First-principles data

With RPBE, we obtain for NH3 on Pt(111) precovered with 0.25 ML O in fcc sites, (2×2) cell (coverage 0.94 per nm², intact) (remark: not checked against measurements) an adsorption energy (negative if bound) of -0.68 eV.
With r²SCAN+rVV10, we obtain for Zr(NEtMe)4 adsorbed on amorphous SiO2 with 4.1 OH per nm² (coverage 0.69 per nm², intact) (remark: this method missed its lab check; one small patch, and a learned potential made the glass; the surface is metastable, as it has a lower form; at best metastable, as a reacted form is lower in r2SCAN+rVV10) an adsorption energy (negative if bound) of -1.51 eV.
With ωB97M-V//r²SCAN+rVV10, we obtain for Ru(acac)3 adsorbed on β-Si3N4(0001) with 6.0 NH2 and 6.0 NH per nm² (coverage 0.67 per nm², intact) (remark: not checked against measurements) an adsorption energy (negative if bound) of -1.09 eV.
Calculations on acetic acid adsorbed on bare β-Ga2O3(010) (coverage 0.73 per nm², intact) with r²SCAN+rVV10 (remark: the surface is metastable, as it has a lower form; at best metastable, as a reacted form is lower in r2SCAN+rVV10; a bond of the surface opens) yield an adsorption energy (negative if bound) of -2.15 eV.
Calculations on MeCHO adsorbed on hydroxylated α-Al2O3(0001), with 15.3 bridging OH per nm² (coverage 0.73 per nm², intact) with r²SCAN+rVV10 (remark: not checked against measurements) yield an adsorption energy (negative if bound) of -0.56 eV.
With vdW-DF2, we obtain for SiF4 adsorbed on TiN(111), with a full layer of O in the places of the next N, and H on one O in three (coverage 1.08 per nm², intact) (remark: not checked against measurements; an idealized termination) an adsorption energy (negative if bound) of -0.49 eV.
With r²SCAN+rVV10, we obtain for SiH3 on clean Ir(111) (coverage 0.98 per nm², intact) (remark: this method missed its lab check; at best metastable, as a reacted form is lower in r2SCAN+rVV10) an adsorption energy (negative if bound) of -2.87 eV.
With r²SCAN+rVV10, we obtain for Zr(NEtMe)4 adsorbed on Ru(0001), with a full layer of H in fcc hollows (coverage 0.63 per nm², intact) (remark: not checked against measurements) an adsorption energy (negative if bound) of -1.20 eV.
Calculations on AlH2(N,N'-dimethylacetamidinate) adsorbed on Ni(111) (Me-amd: N,N'-dimethylacetamidinate) with RPBE//rev-vdW-DF2 (remark: the same calculation in rev-vdW-DF2 missed its lab check; some starts fell apart, so it may be short-lived) yield an adsorption energy (negative if bound) of -0.70 eV and a formation energy (against Al(s), CH4(g), NH3(g) and H2(g)) of 4.29 eV.
With RPBE-D3//r²SCAN+rVV10, we obtain for aniline adsorbed on hydroxylated monoclinic HfO2(001), with 7.6 bridging OH per nm² (coverage 0.95 per nm², intact) (remark: not checked against measurements) an adsorption energy (negative if bound) of -1.10 eV.
With RPBE-D3//r²SCAN+rVV10, we obtain for NH2 adsorbed on H-terminated Si(100)-(2×1) with one H per dimer atom (coverage 0.85 per nm², intact) (remark: not checked against measurements; at best metastable, as a reacted form is lower in r2SCAN+rVV10; a bond of the surface opens) an adsorption energy (negative if bound) of -1.60 eV.
With ωB97M-V//r²SCAN+rVV10, we obtain for PH3 adsorbed on Si0.5Ge0.5(100)-(2×1), with one H on each dimer atom (coverage 0.82 per nm², intact) (remark: not checked against measurements; one random arrangement of the alloy) an adsorption energy (negative if bound) of -0.31 eV.
With RPBE//rev-vdW-DF2, we obtain for BH3 adsorbed on the Mo(110) surface precovered with 8.9 × 10^14 Cl atoms/cm² (1.12 nm² cell) (remark: the same calculation in rev-vdW-DF2 missed its lab check on clean surfaces; the layer rearranges into a higher form than its reference, and a lower one may exist) an adsorption energy (negative if bound) of -0.28 eV and a change in adsorption energy from the clean surface (positive if weaker) of 2.16 eV.
Calculations on octamethylcyclotetrasiloxane adsorbed on bare Cu(111) (coverage 0.67 per nm², intact) with r²SCAN+rVV10 (remark: this method missed its lab check) yield an adsorption energy (negative if bound) of -0.96 eV.
Calculations on CH3NCCH2(ads) on NiSi2(111) with Si termination with rev-vdW-DF2 (remark: this method missed its lab check) yield an adsorption energy (negative if bound) of -2.13 eV and a formation energy (against CH4(g), NH3(g) and H2(g)) of 2.98 eV.
Calculations on AlCl3 on GaN(10-10) where each outermost Ga holds one OH and each outermost N holds one H (coverage 1.01 per nm², intact) with rev-vdW-DF2//r²SCAN+rVV10 (remark: not checked against measurements; counts from the monomer, though the vapour can be largely dimers; at best metastable, as a reacted form is lower in r2SCAN+rVV10) yield an adsorption energy (negative if bound) of -2.14 eV.